Calculated properties

Within HSE06+TS, PdTeCl2 (space group P-1) (scheme: MBD-FI, parts: layers) is found to have an exfoliation energy in HSE06+TS of 11.0 meV/Å². PbCu₂FeSe₄ (space group I-42m) was studied in r²SCAN, where its formation energy equals -0.33 eV per atom. Within Meep, on r²SCAN with the gap of HSE06, Gd₃SbO₃ (space group C2/m) is found to have a wire-grid extinction ratio at 193 nm of 26.7 dB and a wire-grid transmittance at 193 nm of 28 %. CrB-type LaGa (space group Cmcm) was studied in PBEsol, where its density equals 6.53 g/cm³ and its states at Fermi level equals 0.86 per eV per atom. Hf₅Ru₃ (space group P4/mmm) was studied in HSE06, intrinsic part, bands filled at 300 K, where its spin Hall conductivity in HSE06 equals 192 ħ/e S/cm and its spin Hall conductivity in HSE06 with the spin along its own flow equals 86 ħ/e S/cm. K₂CuTaSe₄ (space group Fddd) was studied in r²SCAN+rVV10, where its shear modulus equals 10 GPa and its Young's modulus equals 27 GPa. PbSc₂Te₄ (space group P2/m) was studied in r²SCAN, where its shear modulus equals 24 GPa and its Young's modulus equals 61 GPa. Y3SnSe2 (space group C2/c) was studied in r²SCAN, for the best-conducting or the mean polarisation (remark: above a zero of ε1 at 1.13 eV that is too damped to count), where its energy of the lowest plasmon for the best-conducting or the mean polarisation equals 14.95 eV. Within r²SCAN, SrIn₂P₂ (space group P6₃/mmc) is found to have an electronic permittivity by r2SCAN of 9.96. paraelectric strontium bismuth tantalate (space group I4/mmm) (gap: HSE06, wavelength: 1550, height: 310) was studied in r²SCAN with the gap of HSE06, with independent particles, where its highest principal refractive index at 1550 nm equals 2.27. The (210) surface of Tm₂MgGe₂ (space group P4/mbm) was studied in r²SCAN, where its work function equals 4.08 eV. Ti3GaC (space group Cmcm) was studied in r²SCAN, where its resistivity at 300 K of a square wire 8 nm wide in r2SCAN, with any correction for spin-orbit coupling equals 21.4 μΩ cm, its Drude lifetime of the electrons at 300 K in r2SCAN, with any correction for spin-orbit coupling equals 11.3 fs, its phonon-limited resistivity at 77 K by Ziman's formula in r2SCAN, with any correction for spin-orbit coupling equals 2.90 μΩ cm, its plasma energy in r2SCAN, with any correction for spin-orbit coupling equals 3.81 eV, its rise of the phonon-limited resistivity with temperature at 300 K in r2SCAN, with any correction for spin-orbit coupling equals 0.408 % per K and its ratio of the highest to the lowest resistivity by direction equals 4.13. Within Boltzmann equation in the hybrid HSE06, Mg₃NiO₄ (space group Pm-3m) (remark: without scattering by spins) is found to have a ratio of the best direction's lattice thermal conductivity to the worst's at 300 K by the Boltzmann equation in HSE06 of 1.00 and a mean lattice thermal conductivity in HSE06 at 300 K of 37.7 W/(m K). Sr2YTaO6 (space group P21/c) was studied in MPB, on r²SCAN with the gap of HSE06, where its shortest wavelength at which a waveguide's dispersion is anomalous equals 599 nm. Within r²SCAN, Ag2GeS3 (space group Cc) is found to have a shear modulus of 14 GPa and a Young's modulus of 38 GPa. CoPd₅ (space group Cmmm) was studied in r²SCAN+DMFT at 600 K with a fixed double counting, paramagnetic, with an assumed rate for phonons, where its resistivity at 600 K by DMFT equals 39 μΩ cm and its Seebeck coefficient at 600 K by DMFT equals -8.3 μV/K. Na₄CdO₃ (space group Cc) was studied in r²SCAN, where its volume equals 15.8 Å³ per atom. Gd₂HgO₄ (space group C2/m) was studied in PBEsol, on the structure from r²SCAN+U, of the electrons alone, at long wavelengths, where its refractive index in PBEsol equals 2.248 and its birefringence in PBEsol equals 0.157. Re₃Rh (space group P6₃/mmc) was studied in r²SCAN, where its magnetic moment equals 0.00 μB per atom. LiPrIn₂ (space group Fm-3m) was studied in Meep, on r²SCAN+rVV10, where its contrast of the mask's dense lines equals 94.8 % and its mask's difference in best focus between two pitches equals 14.4 nm. Within r²SCAN, ScTaGe (space group I4/mmm) is found to have a shear modulus of 48 GPa and a Young's modulus of 128 GPa. Within HSE06, with r²SCAN's spin-orbit correction, La₂Si₃O₉ (space group P6₃/m) is found to have a calculated band gap in the photodiode of 6.11 eV. Within r²SCAN, Sr₄CaO₅ (space group I4/m) is found to have a density of 4.73 g/cm³, an energy above competing phases of 20 meV/atom and a cohesive energy of 5.35 eV/atom. Within r²SCAN, TiV₂Cr (space group Immm) is found to have a bulk modulus of 105 GPa. Sr2Hf7O16 (space group R-3) was studied in the Bethe-Salpeter equation (on r²SCAN's bands), where its binding energy of the lowest singlet exciton by the Bethe-Salpeter equation equals 0.924 eV, its height of the lowest singlet exciton above the lowest triplet equals 36.3 meV, its best-polarised oscillator strength of the first bright exciton equals 0.217 per nm³, its total oscillator strength of the first bright exciton equals 0.14 per nm³, its separation of the lowest singlet from the first that isn't dark equals 37 meV and its height of the first bright exciton above the lowest singlet equals 37 meV. Ge₃AsP₂ (space group C2/m) was studied in r²SCAN, where its bulk modulus equals 25 GPa. Within r²SCAN+U, sodalite-type tetracalcium trialuminate is found to have a formation energy of -3.37 eV per atom. Tm₄Bi₃Te (space group Cmmm) (gap: HSE06) was studied in Meep, on r²SCAN+rVV10, where its mask's difference in best focus between two pitches equals 7.8 nm and its contrast of the mask's dense lines equals 94.5 %. Within r²SCAN, La3Mg4Si4 (space group Immm) is found to have a redness a* less yellowness b* of 2.9. The (102) surface of AgCu₂SbTe₄ (space group I-42m) was studied in r²SCAN+rVV10, where its surface energy equals 0.40 J/m². CBTS (space group P3₁21) was studied in r²SCAN+rVV10 with the gap of HSE06, with independent particles, where its highest principal long-wave refractive index equals 2.65 and its energy of the single oscillator that stands for its dispersion equals 4.2 eV. Within r²SCAN, La₂Pt₃Si (space group P2₁/m) is found to have a formation energy of -1.20 eV per atom.